compound & symmetry & system & functional & calculated energy gap [eV] \\
\hline
In2Al3P4Sb & Cm & - & LDA & 1.07 \\
Ag3PtCu2Al2 & Fmmm & - & HSE06 & 0.00 \\
Zr2Hf2CoIrSi4 & C222 & lattice parameters set to Zr2Ta2CoIrSi4 values & HSE12s & 0.00 \\
Be3ZnSe4 & P-43m & +1.5% biaxial strain in the (110) plane & WC & 2.52 \\
MoAlB4 & Immm & - & BEEF-vdW & 0.00 \\
Ca5MgSe6 & Cm & - & r²SCANh & 4.05 \\
MgTlBi & F-43m & - & PBEsol & 0.36 \\
half-Heusler TiPtGe & F-43m & - & r²SCAN+SOC & 0.96 \\
Ca4ZnCuO6 & C2/m & - & HSE06 & 2.72 \\
Ir6Ge2Si & P-6 & - & SOGGA & 0.00 \\
ScAl2BN4 & Pm & - & AM05 & 3.07 \\
HfW2S2Se4 & P3m1 & - & HISS & 0.00 \\